First-principles data

- Hf(cyclo[CCHCHCHCH])Cp(NH) adsorbed on Hf/N-terminated HfN(100): rev-vdW-DF2 Bader charge on the adsorbate (net) -1.10 e, work-function difference between the surface with and without the adsorbate, one adsorbate per 1.54 nm² 0.20 eV, highest harmonic wavenumber of the adsorbate 3431 cm-1
- bare AlN(10-10), surface Al atom (bonded to 3 N, and to F of the adsorbate; 0.1 Å above the adsorbate-free surface's top heavy atom; one of 2 alike) beside reacted BF3 (split into BF2 (on Al and N) and F (on Al)), coverage 1.08 per nm²: r2SCAN ΔSCF on r2SCAN+rVV10 geometries (remark: its lab check passed, but had no case like this; other products may be lower) Al 2p3/2 core-level shift with respect to the substrate line 0.93 eV, initial-state component of the Al 2p3/2 binding energy shift with respect to the substrate line 0.40 eV, ΔBE_final(Al 2p3/2) vs. substrate peak 0.53 eV
- silicon–carbon bond rupture by HF together with a second HF in water for the Si(OH)2F–CH3 cluster representing a low-k organosilicate, 3 additional explicit waters, 1 M preassociated etchant, second alternative path, associative mechanism: PBE0-D3(BJ)/SMD//B3LYP-D4 (remark: this method missed its lab check) Gibbs free energy barrier at 25 °C (largest rise from the reactants or any preceding minimum) 154.5 kJ/mol
- amorphous In-Zn oxide (In:Zn = 1:5), O atom (bonded to 4 Zn; 3.61 Å from the defect) at an O vacancy holding one H (charge -1; as H on metal; the missing O was bonded to 4 Zn; nearest metals Zn at 1.7 Å, Zn at 1.8 Å, Zn at 1.9 Å, Zn at 2.1 Å and Zn at 3.2 Å): r2SCAN (remark: not checked against measurements; a learned potential made the glass; it may ionize in a larger cell; metals trap two of the electrons, and in HSE06 such forms are almost never as stable as charge +1; without the cell's charged background, about 0.2 eV higher per unit of positive charge; with the core hole its sign may differ) initial-state oxygen 1s core-electron binding energy minus its mean value in the film without defects -0.03 eV, change in the atom's initial-state O 1s binding energy on introducing the defect -0.14 eV
- O adatom on Ir(211) at an initial EtCp coverage of 1.6 nm⁻², periodic surface cell of 1.82 square nanometres: optB88-vdW//rev-vdW-DF2 (remark: the same calculation in rev-vdW-DF2 missed its lab check on clean surfaces; the clean surface's cell may differ in width) ΔE_ads relative to the clean surface (positive = weaker adsorption) -0.06 eV
- wurtzite GaN (P63mc), Mn on Ga's site next to a vacancy of N, charge -1, spin 2, about C1 symmetry, nucleus: N with 4 Ga at 1.92 to 1.96 Å, 3.64 Å from the atom with the most spin: PBEsol on HSE06 geometries (remark: may be spin-contaminated) isotropic part of the nitrogen-14 hyperfine tensor -2.80 MHz, ¹⁴N anisotropic hyperfine constant b (A∥ = a + 2b) -0.11 MHz, CQ(¹⁴N) -0.19 MHz, N↑ − N↓ in the atom's Voronoi cell -0.012 electrons
- dimerized Ge(100)-(2×1), θ(H) = 1 ML, one H on every dimer atom, reaction Ge-H* + SiCl4 → Ge-Cl* + SiHCl3 (ligand's swap with surface hydrogen), 1.28 nm² simulation cell: transition-state theory on HSE06-D3(BJ)//r2SCAN+rVV10 (remark: not checked against measurements) base-10 logarithm of the rate constant (s⁻¹) at 300 °C, with the adsorbed state as the initial state -0.4, base-10 logarithm of the rate constant (s⁻¹) at 400 °C, with the adsorbed state as the initial state 1.5
- near-interface Si dangling-bond defect backed by one Si and two O in SiO2 on Si(111), 1.4 Å into the amorphous SiO2 from interface 1, total charge 0, reaction: Si-H → H in one of that atom's back bonds: r2SCAN + harmonic transition-state theory (remark: one path at one site in one model; only H's modes are counted; no tunnelling; the same calculation in HSE06 missed its lab check) forward H/D kinetic isotope effect at 125 °C 1.7, forward H/D kinetic isotope effect at 400 °C 1.5, KIE (kH/kD) of the reverse reaction at 125 °C 1.4, KIE (kH/kD) of the reverse reaction at 400 °C 1.4
- Ni(tmeda)Cl2 adsorbed on Al/Ni-terminated NiAl(110) precovered with 7.3 CH3 per nm², 1.64 nm² cell, tmeda: tetramethylethylenediamine: rev-vdW-DF2 (remark: this method missed its lab check on clean surfaces) adsorption energy E_ads (negative = bound) -1.12 eV, ΔE_ads relative to the clean surface (positive = weaker adsorption) 0.49 eV
- bulk LaCl3 (P63/m), etch reaction LaCl3(s) + 2 NH3(g) → LaCl(NH2)2(g) + 2 HCl(g): ωB97M-V//r2SCAN+rVV10 (remark: only r2SCAN+rVV10 has a lab check's verdict) overall reaction energy per atom removed 6.64 eV
- conversion of adsorbed RuCl4 and adsorbed AlCl3 into adsorbed AlCl4 and adsorbed RuCl3 on Al/Ru-terminated RuAl(110): harmonic transition-state theory on RPBE//rev-vdW-DF2 (remark: close to its periodic image, so may depend on the cell's size; only an estimate, as no saddle converged; further bonds break past the saddle) common logarithm of the rate constant of the forward reaction in s⁻¹ per site, at 200 °C and unit coverages 1.8, common logarithm of the rate constant of the forward reaction in s⁻¹ per site, at 300 °C and unit coverages 3.8, common logarithm of the rate constant of the forward reaction in s⁻¹ per site, at 400 °C and unit coverages 5.2, base-10 logarithm of the per-site reverse rate constant in s⁻¹ at 300 °C and unit coverages 10.5
- a-In–Ga–Zn–O with cation ratio In:Ga:Zn = 3:2:1, O atom (bonded to 2 In, 1 Ga and 1 Zn at 1.83 to 2.20 Å), pristine, quenched model 4: HSE06 on r2SCAN geometries (remark: such values missed their lab check; a learned potential made the glass) NQCC C_Q for ¹⁷O -2.94 MHz
- cubic Y2O3 (No. 206), nitrogen–silicon complex (N_O–Si_Y), charge +1, C1 symmetry, local vibrational mode: the 3rd highest of 5, shared by the defect's Si and N: r2SCAN mode kinetic energy fraction on the defect Si 0.38, KE(O)/KE(mode) for O at 1.69 Å from defect Si (higher ratio of 2 such atoms) 0.31, mode kinetic energy fraction on the defect N 0.13, mode kinetic energy fraction on O at 1.69 Å from the defect Si atom (lower value of 2 such neighbors) 0.12, angle between ⟨100⟩ and the displacement of the defect Si atom 22 degrees
- Au monomer on Rh(111): transition-state theory on r2SCAN+rVV10 with PBEsol's prefactor (remark: this method missed its lab check on barriers; the slab's magnetism may be an artefact) rate constant k_hop(25 °C) per path, easiest direction 7.2e+09 s⁻¹, rate constant k_hop(100 °C) per path, easiest direction 2e+10 s⁻¹
- HfZrO4 (P21), Ba on Zr's site, an ordered alloy, with the pure elements as reservoirs: r2SCAN with HSE06 band edges (remark: not converged with the cell's size; not checked against measurements) formation energy for EF in the middle of the band gap 5.79 eV, ground-state defect charge for EF − EV = Eg/2 -2 e
- ZnO, nitrogen–sulfur complex (N_O–S_O), ground-state configuration in each charge state: r2SCAN (remark: not checked against measurements) algebraically smallest eigenvalue of Pij, the elastic dipole tensor, in the -1 charge state with EF at the valence-band edge (positive if the crystal expands) 10.4 eV, elastic dipole P_mid (intermediate eigenvalue, positive for outward expansion of the crystal), charge -1, EF = VBM 11.4 eV, largest eigenvalue of the defect force-dipole tensor at charge -1, with the Fermi level at the valence band edge (positive when the defect expands the lattice) 11.8 eV